{"formula": "BH* dissociation into B* and H* on O-covered Mo(110) (8.0 O atoms nm⁻²)", "case": "1.12 nm² cell", "xc": "rev-vdW-DF2", "remark": "the barrier may be too high, as the path starts above the reactants' lowest state", "B-H separation at the saddle point for the dissociating bond [Å]": 1.73, "magnitude of the imaginary frequency at the transition state in the rigid-slab approximation [1/cm]": 660, "net Bader charge of the adsorbate at the transition state [e]": -1.00, "zero-point energy correction to the forward activation energy [eV]": -0.05}
{"formula": "the reaction BHOC(CH3)(CHC(CH3)(O))* → BOC(CH3)(CHC(CH3)(O))* + H* on Cu(111)", "xc": "rev-vdW-DF2", "B-H separation at the saddle point for the dissociating bond [Å]": 1.82, "magnitude of the imaginary frequency at the transition state in the rigid-slab approximation [1/cm]": 599, "net Bader charge of the adsorbate at the transition state [e]": -0.24, "zero-point energy correction to the forward activation energy [eV]": -0.09}
{"formula": "B–H bond cleavage in adsorbed BH on Ir(211), leaving B* and H*", "xc": "rev-vdW-DF2", "remark": "the saddle is mainly another motion than the bond's breaking", "B-H separation at the saddle point for the dissociating bond [Å]": 1.26, "magnitude of the imaginary frequency at the transition state in the rigid-slab approximation [1/cm]": 531, "net Bader charge of the adsorbate at the transition state [e]": 0.16, "zero-point energy correction to the forward activation energy [eV]": -0.05}
{"formula": "BHOC(CH3)(CHC(CH3)(O))(ads) → BOC(CH3)(CHC(CH3)(O))(ads) + H(ads) on Rh(211)", "xc": "rev-vdW-DF2", "B-H separation at the saddle point for the dissociating bond [Å]": 1.65, "magnitude of the imaginary frequency at the transition state in the rigid-slab approximation [1/cm]": 179, "net Bader charge of the adsorbate at the transition state [e]": -0.37, "zero-point energy correction to the forward activation energy [eV]": -0.02}
{"formula": "BHOC(CH3)(CHC(CH3)(O))(ads) → BOC(CH3)(CHC(CH3)(O))(ads) + H(ads) on Ni(111)", "xc": "rev-vdW-DF2", "B-H separation at the saddle point for the dissociating bond [Å]": 2.02, "magnitude of the imaginary frequency at the transition state in the rigid-slab approximation [1/cm]": 556, "net Bader charge of the adsorbate at the transition state [e]": -0.48, "zero-point energy correction to the forward activation energy [eV]": -0.09}